Within rVV10, tin(II) bromide (space group No. 12) (under 8 GPa) (remark: without LO-TO splitting) is found to have a highest-frequency Γ mode without LO–TO splitting of 177 1/cm.
Within N12, SrAg2Se2 (space group P-3m1) (remark: without LO-TO splitting) is found to have a highest-frequency Γ mode without LO–TO splitting of 163 1/cm.
diyttrium carbide electride was studied in BEEF-vdW (remark: without LO-TO splitting), where its highest-frequency Γ mode without LO–TO splitting equals 379 1/cm.
fluorite-type platinum dialuminide (-2.4% strain applied along the [001] axis) was studied in HSE06 (remark: without LO-TO splitting), where its highest-frequency Γ mode without LO–TO splitting equals 320 1/cm.
Rb2SeBr4 (space group No. 139) (+1% isotropic strain within the (110) plane) was studied in SG4 (remark: without LO-TO splitting), where its highest-frequency Γ mode without LO–TO splitting equals 183 1/cm.
Ga2B2AsBi3 (space group No. 5) was studied in r2SCAN (remark: without LO-TO splitting), where its highest-frequency Γ mode without LO–TO splitting equals 542 1/cm.
Within PET-OMat-S (machine-learned potential), KAu2PSe4 (space group No. 23) (under 1.5 GPa) (remark: without LO-TO splitting) is found to have a highest-frequency Γ mode without LO–TO splitting of 398 1/cm.
Within PET-OMat-S (machine-learned potential), Mn2InAl (space group No. 123) (remark: without LO-TO splitting) is found to have a highest-frequency Γ mode without LO–TO splitting of 301 1/cm.